Calculations on AsGe2Rh3Sc3 [P-62m] with DFT (r2SCAN) yield a formation energy from the elements of -1.07 eV atom⁻¹.
With DFT (r2SCAN), we obtain for Pt2RhRu [R3m] an atomic volume of 14.5 A^3/atom.
With DFT (r2SCAN), we obtain for PdSn2Sr [Cmcm] a wavelength at the reflectance minimum of 670 nm and a reflectance R(λ_dip) of 44 %.
Calculations on F6FeSn2 [P-1] with r2SCAN+U+rVV10 yield a calculated VBM–CBM gap of 3.26 eV.
With DFT (r2SCAN), we obtain for ordered BaAg2In1.5Ga0.5 [P-4m2] a formation energy from the elements of -0.32 eV atom⁻¹.
Calculations on AgAl2Ta [P4/mmm] with DFT (r2SCAN) yield a reflectance at 450 nm of 46 %, a reflectance at 550 nm of 45 %, a reflectance at 633 nm of 43 % and a reflectance at 650 nm of 44 %.
Calculations on AcAs2O8Y [I-4] with DFT (r2SCAN) yield an electron effective mass m* of 0.46 m_e.
With DFT (r2SCAN), we obtain for CPuRu3 [Pm-3m] a density ρ of 13 g/cm3.
With DFT (r2SCAN), we obtain for MgN2Pu [C2/m] an atomic volume of 13.6 A^3/atom.
With DFT (r2SCAN), we obtain for YNi2Ge [Pnma] an interband imaginary permittivity ε″ at 3 eV of 11 and an interband imaginary permittivity ε″ at 5 eV of 8.4.
Calculations on PdSnY [P-62m] with DFT (r2SCAN) yield an interband imaginary permittivity ε″ at 3 eV of 14 and an interband imaginary permittivity ε″ at 5 eV of 7.9.
Calculations on CaCu4Zn8 [I4/mmm] with DFT (r2SCAN) yield an atomic volume of 14.4 A^3/atom.
Calculations on Ag6Si2Sr [P4/mmm] with DFT (r2SCAN) yield a reflectance at 450 nm of 56 %, a reflectance at 550 nm of 60 %, a reflectance at 633 nm of 59 % and a reflectance at 650 nm of 59 %.
Calculations on CuNiP [F-43m] with DFT (r2SCAN) yield a formation energy from the elements of -0.28 eV atom⁻¹.
With DFT (r2SCAN), we obtain for Fe3MnNb2 [R-3m] a shear modulus G of 93.2 GPa, a Young's modulus E of 234 GPa, a Poisson ratio (ν) of 0.26, a density ρ of 8.23 g/cm3, an inverse volume compressibility of 161 GPa and an AU of 0.13.
With hybrid DFT (HSE06), we obtain for Cl3NPr2 [Ibam] (remark: 4f levels left out) a calculated min. direct gap of 4.44 eV.
Calculations on ordered Cs0.5Rb0.5CuS [P21/m] with r2SCAN+rVV10 yield a shear modulus G of 7.7 GPa, a Young's modulus E of 20.6 GPa, a Poisson ratio (ν) of 0.33, a density ρ of 3.68 g/cm3, an inverse volume compressibility of 19.6 GPa and an AU of 1.7.
With DFT (r2SCAN), we obtain for RhSc6Sn2 [P-62m] a formation energy from the elements of -0.67 eV atom⁻¹.
With r2SCAN+rVV10, we obtain for AgF5Te [Pnma] a mean atoms-in-molecules (AIM) charge on Ag of 0.85 e, a mean atoms-in-molecules (AIM) charge on Te of 2.77 e and a mean atoms-in-molecules (AIM) charge on F of -0.72 e.
With r2SCAN+rVV10, we obtain for NpSnCl6 [R-3] an n-type DOS effective mass of 6.4 m_e, an effective density of states in the conduction band at 300 K of 4e+20 per cm³, a separation between the lowest conduction band and the next one of the same spin of 0.01 eV, an energy offset to the CBM of the other spin channel of 0.62 eV, an effective mass of holes of 2.3 m_e and a hole density-of-states effective mass of 1.4 m_e.
Calculations on YZr2Cu6 [P6/mmm] with DFT (r2SCAN) yield a reflectance at 450 nm of 47 %, a reflectance at 550 nm of 60 %, a reflectance at 633 nm of 73 % and a reflectance at 650 nm of 73 %.
With DFT (r2SCAN), we obtain for Ca12Ag6Ga [Im-3] a Ca 3d partial density of states at the Fermi level per eV per Ca atom of 0.64, an Ag 4d partial density of states at the Fermi level per eV per Ag atom of 0.021, a Ga 4s partial density of states at the Fermi level per eV per Ga atom of 0.006 and a Ga 4p partial density of states at the Fermi level per eV per Ga atom of 1.03.
Calculations on GaN3Sr3 [R3m] with DFT (r2SCAN) yield a nearest-neighbour bond length d(Ga–N) of 1.91 angstrom and a nearest-neighbour bond length d(Sr–N) of 2.49 angstrom.
Calculations on Al2K2S10Si3 [Fdd2] with r2SCAN+rVV10 yield a formation energy from the elements of -1.12 eV atom⁻¹.